Ba2Au2In [C2/c] / r²SCAN / electric field gradient (EFG) Vzz at gold nuclei 34.0 ×10²¹ V/m² / EFG asymmetry parameter η at the Au site 0.26